First-principles data

crystal	symmetry	theory	density [g/cm³]	energy above competing phases [meV/atom]	cohesive energy [eV/atom]
Hf2N2S	No. 194	DFT (r2SCAN)	9.75	-143	7.05